First-principles data

MoCo$_5$ in No. 189, (10$\bar{1}$0) face, 7.5 Å thick / vdW-DF2 / work function Φ 4.95 eV
ScHCl in No. 166, sheet, 2-layer / r²SCAN+D3(BJ) / work function Φ 3.73 eV
Mg$_5$Zn$_4$ in No. 139, (100) face, 13.1 Å thick / DFT-LDA / work function Φ 3.69 eV
molybdenum dinitride in No. 187, (11$\bar{2}$0) face, 11.5 Å thick / vdW-DF3-opt1 / work function Φ 3.66 eV
Pt$_4$Cu in No. 87, (110) face, 8.6 Å thick / r²SCAN+SOC / work function Φ 5.41 eV
Sc$_2$PdCu$_2$, (110) film, thickness: approx. 12 Å, indexing: ordered cell / HSE06 hybrid DFT / work function Φ 3.78 eV
PtAu3 in P-6m2, (11-20) surface, 5.6 Å film / r2SCAN meta-GGA / work function Φ 5.06 eV
alpha-boron, (10$\bar{1}$1) face, 12.0 Å thick / HSE06 hybrid DFT (remark: doubtful) / work function Φ 4.71 eV [measured: B (amorphous): work function = 4.45 eV]
ZrTiN in No. 12, (001) face, 4.9 Å thick / HSE06 hybrid DFT / work function Φ 3.84 eV
Sc$_4$HfN$_5$ in No. 71, (010) face, 6.7 Å thick / r²SCAN+SOC (remark: doubtful) / work function Φ 2.16 eV
PdTaF$_6$ in No. 12, sheet, 1-layer slab / HSE06+D3(BJ) / work function Φ 6.03 eV
CuAu$_5$Sn$_4$, (110) film, thickness ≈ 12 Å, In substituted for the outermost Sn / DFT (PBEsol) / work function Φ 4.42 eV